Simulation summary

- francium bismuth hydride Fr5BiH2 (space group I4/mcm): r2SCAN+rVV10 magnetization M 0.0 μB/atom
- Ni3IrO6 (space group R3): HSE calculated band gap 1.0 eV
- Ca2SnPF3 (space group Pmmn): r²SCAN magnetization M 0.0 μB/atom
- intermetallic CaY4Zn5 (space group P4/mmm): r²SCAN modulus of rigidity (G) 35 GPa, tensile modulus 88 GPa
- Ba3LaCuAs4 (space group Pc): r²SCAN ρ 5.32 g/cm^3, decomposition energy (negative if stable) 41 meV atom⁻¹, cohesive energy of the solid 4.07 eV/atom
- iron aluminum silicide Fe2Al2Si3 (space group P-1): r²SCAN E_form -0.1 eV/atom
- Al2ZrO5 (space group Pbam): r²SCAN E_form -3.4 eV/atom
- CuInTe2 (space group Pna21): r2SCAN+rVV10 E_form -0.3 eV/atom; vs observed: CuInTe2 (I-42d): formation enthalpy -0.2775 eV/atom
- Ca3CSe (space group R3c): r²SCAN V/N 24 A^3/atom
- barium strontium molybdenum selenide BaSr2MoSe6 (space group Pca21): r²SCAN magnetization M 0.0 μB/atom
- Pd6B (space group C2/c): r²SCAN bulk elastic modulus 173 GPa
- Ti2Ni3Bi3 (space group P21/m): r2SCAN+rVV10 V/N 20 A^3/atom